- (010)-oriented In<sub>4</sub>Bi surface (C2/m), 7.0 Å thick film: r2SCAN calculated electronic band gap 0.0 eV
- Fe2Si (P-3m1), Pt substituting for Si, 1 in 12: PBEsol mean density of states in a window of roughly ±0.4 eV centred on E<sub>F</sub> 0.770 states/eV per atom, near-E<sub>F</sub> spin polarization 20.07 %, total spin moment per cell 25.92 Bohr magnetons, maximum spin magnetic moment on a single atom 2.532 Bohr magnetons
- La<sub>8</sub>As<sub>5</sub>P (I-4): MACE-MPA-0 (machine-learned potential) elastic tensor component C<sub>44</sub> 25.41 GPa, ν<sub>H</sub> 0.249
- A15 Mo3Sn (Pm-3n), Cd substituting for Sn, 1 in 8: mBEEF mean density of states in a window of roughly ±0.4 eV centred on E<sub>F</sub> 0.550 states/eV per atom
- Ba2Au4Ga3Sb (C222), K substituting for Ba, 1 in 6: vdW-DF-cx (remark: doubtful: it includes the strain energy of another functional's geometry) substitutional energy 1.6 eV
- HfSrB2C2 (No. 164), nitrogen on the carbon site, 1 in 8: PBEsol mean density of states in a window of roughly ±0.4 eV centred on E<sub>F</sub> 0.229 states/eV per atom
- Y<sub>5</sub>InTe<sub>4</sub> (I4/m): r2SCAN volume per atom 30 Å3/atom
- Pb<sub>2</sub>TaRuO<sub>6</sub> (R-3): SevenNet-l3i5 (machine-learned potential) volume per atom 13 Å3/atom
- high-pressure clinoenstatite (MgSiO3) (C2/c), B substituting for Si, 1 in 8: HSE06 calculated largest energy gap near the Fermi level 4.289 eV, calculated E<sub>gap</sub> (HOMO-LUMO) 2.446 eV, total spin moment per cell 1 Bohr magnetons, maximum spin magnetic moment on a single atom 0.678 Bohr magnetons; vs experiment: undoped MgSiO3 (enstatite, Pbca): band gap = 8.8 eV (300 K, normal-incidence specular reflectance)
- Cu<sub>2</sub>Te<sub>2</sub>O<sub>5</sub>Cl<sub>2</sub> (P-4), S-for-Cl substitution, dopant: S, 12.5%: r2SCAN (remark: not the ground state) a-axis length 7.707 Å, c-axis length 6.271 Å, average distance from the dopant site to its nearest neighbor 2.146 Å, atomic volume change ΔΩ/Ω<sub>0</sub> -0.482 %
- (001)-oriented β-bismuth ferrite surface (Pnma), 5.4 Å thick film: PET-OMat-S (machine-learned potential) (remark: not the ground state) surface energy γ 0.4 J/m²
- cadmium silicon arsenide (P-4m2), neutral Cd antisite on the As site, 32-atom simulation cell: r2SCAN mean density of states in a window of roughly ±0.4 eV centred on E<sub>F</sub> 0.205 states/eV per atom
- Ca2SnSiO6 (C2/m): LDA (remark: doubtful: it includes the strain energy of another functional's geometry) formation energy from the elements -2.9 eV per atom
- RhAu2Bi4 (C2/m), neutral Rh vacancy, 28-atom cell, from the pure elements: r2SCAN formation energy E<sub>f</sub> 0.5 eV
- (010)-oriented MoInO<sub>4</sub> surface (Cmmm), 6.8 Å thick film: r2SCAN+rVV10 net magnetization 0.2 Bohr magnetons per atom
- (010)-oriented Mn<sub>2</sub>ZrWO<sub>8</sub> surface (Cmmm), 3.5 Å thick film: HSEsol (remark: not the ground state) electron affinity χ 5.5 eV
- Mg<sub>2</sub>LaZn<sub>3</sub> (P6/mmm), Hg-for-Zn substitution, 1/18 substitution: r2SCAN a-axis length 5.641 Å, c-axis length 4.461 Å, average distance from the dopant site to its 8 nearest neighbors 2.866 Å, atomic volume change ΔΩ/Ω<sub>0</sub> 0.918 %
- GdFeO3-type lanthanum titanium trioxide, Pt-for-Ti substitution, 1/8 substitution: r2SCAN a-axis length 5.660 Å, b-axis lattice constant 7.917 Å, c-axis length 5.629 Å, average distance from the dopant site to its 6 nearest neighbors 2.300 Å, atomic volume change ΔΩ/Ω<sub>0</sub> 2.643 %
- 2H-niobium diselenide, Te-for-Se substitution, 1/16 substitution: SevenNet-l3i5 (machine-learned potential) (remark: doubtful: it includes the strain energy of another functional's geometry) substitutional energy 0.6 eV
- Sr<sub>2</sub>TaO<sub>4</sub> (I4/mmm): PBEsol K<sub>0</sub> 145 GPa
- PdNi3N (Cm), neutral N vacancy (4-fold site), 30-atom cell, from the pure elements: PBEsol formation energy E<sub>f</sub> 0.5 eV
- Sn<sub>4</sub>GeTe<sub>5</sub> (C2/m): HSE06 calculated largest energy gap near the Fermi level 0.243 eV, calculated E<sub>gap</sub> (HOMO-LUMO) 0.243 eV
- Pd5NiGeSi2 (Amm2), (010) surface, 22.5 Å film: HSE03 work function 4.6 eV
- MgZrRhAl (F-43m): r2SCAN+SOC calculated largest energy gap near the Fermi level 0.718 eV, calculated E<sub>gap</sub> (HOMO-LUMO) 0.718 eV